Calculated properties

HSE gives Ga3B2NP4 (R3m) a theoretical minimum direct energy gap of 0.436 eV and a hole eff. mass (directional harmonic avg.) of 0.304 m0. optB88-vdW predicts that the (11-20) surface of Sc3HfSn2C2 (P3m1) (6.7 Å film) has a work function Φ of 2.76 eV. HISS predicts that the (0001) Hf3ZrIn3 surface (P6_3/m) (d_slab = 5.0 Å) (remark: doubtful: it includes the strain energy of another functional's geometry) has a γ_surf of 1.32 J/m². r²SCAN gives the (110) MgSc2Pd3 surface (P4/mmm) (d_slab = 9.3 Å) a DOS near E_F (about ±0.2 eV) of 0.500 states/eV per atom. B1WC gives the H_i^× defect in FrYPo2 (P6_3/mmc) (32 atoms/cell) (remark: doubtful: the moment doesn't fit the electron count, so bands are partly filled on this k-mesh) a theoretical widest DOS gap near the Fermi level E_F of 0.919 eV, a theoretical energy gap between occupied and unoccupied states of 0.000 eV, a total spin moment m_s of the cell of 0.500 Bohr magnetons and a highest spin magnetic moment among all atomic sites of 0.075 Bohr magnetons. GGA-PBEsol gives Mn4Co8Al2SnSi (C2/m) an energy relative to the composition-weighted average of Mn2Co4AlSn and Mn2Co4AlSi in their R-3m forms of 3.551 meV per atom, a polycrystalline Poisson's ratio ν (Hill average) of 0.285, a polycrystalline longitudinal sound velocity of 6.680 km/s, a polycrystalline shear wave velocity of 3.664 km/s and a Debye temperature (elastic) of 539.4 K. TASK gives BeSiSb2 (I-42d) a conduction-band effective mass of 0.31 m0. DFT-LDA gives the (010) ordered In0.2Ga0.8As0.8Sb0.2 surface (Cm) (d_slab = 8.2 Å) (remark: doubtful: it includes the strain energy of another functional's geometry) a γ_surf of 0.72 J/m².